formula	space group	system	theory	remark	result
HfTi2MoSi4	Pmmm	-	r2SCAN	-	density of electronic states g(E) within roughly 0.2 eV on either side of the Fermi level 0.523 states/eV per atom
HfNiSi2	Pmn21	biaxially strained by +1% in the (001) plane	PBEsol	-	density of electronic states g(E) within roughly 0.2 eV on either side of the Fermi level 0.295 states/eV per atom; E_strain 2.641 meV/atom; average in-plane normal stress (+ tensile, − compressive) 3.060 GPa
Ni3CuIn2	P-6m2	-	AM05	-	density of electronic states g(E) within roughly 0.2 eV on either side of the Fermi level 0.525 states/eV per atom
orthorhombic PtSi	Pnma	-4.5% biaxial strain in the (001) plane	PBEsol	-	density of electronic states g(E) within roughly 0.2 eV on either side of the Fermi level 0.276 states/eV per atom; E_strain 58.13 meV/atom; average in-plane normal stress (+ tensile, − compressive) -14.03 GPa
PdAuPb8	C222	-	revTPSS	doubtful	density of electronic states g(E) within roughly 0.2 eV on either side of the Fermi level 0.549 states/eV per atom
Pd	-	biaxially strained by -1% in the (001) plane	PBEsol	-	density of electronic states g(E) within roughly 0.2 eV on either side of the Fermi level 2.097 states/eV per atom; average electron speed at the Fermi level 3.012 10⁵ m/s; E_strain 1.474 meV/atom; average in-plane normal stress (+ tensile, − compressive) -1.802 GPa
Mo	-	+2.4% strain along [111], no Poisson relaxation	PBE	-	density of electronic states g(E) within roughly 0.2 eV on either side of the Fermi level 0.638 states/eV per atom; average electron speed at the Fermi level 7.713 10⁵ m/s; E_strain 11.07 meV/atom; uniaxial stress (+ tensile, − compressive) 8.670 GPa
Sn3Sb2	Pn-3m	biaxially strained by +2% in the (001) plane	PBEsol	doubtful: the k-mesh, or the interpolation on it, may be too coarse	density of electronic states g(E) within roughly 0.2 eV on either side of the Fermi level 0.348 states/eV per atom